{"compound": "SrPbTi2O6", "space_group": "I4mm, tetragonal", "system": "Ga atom occupying a Pb lattice site (Ga_Pb), substitution level 1/4", "method": "PBE", "remark": "doubtful", "largest spin moment on one atom [μB]": 0.371}
{"compound": "DyAlO3", "space_group": "R-3c", "method": "PBEsol", "largest spin moment on one atom [μB]": 4.832, "experiment": "DyAlO3 (Pnma): ordered moment = 8.2 μB (for Dy, 1.5 K)"}
{"compound": "GeCrTe3", "system": "nanosheet", "method": "HSE06", "largest spin moment on one atom [μB]": 3.338}
{"compound": "PbF2", "space_group": "Immm", "system": "Ga substituting for Pb, under +1.6% of biaxial strain in the (110) plane, 1 in 8", "method": "PBEsol", "largest spin moment on one atom [μB]": 0.343}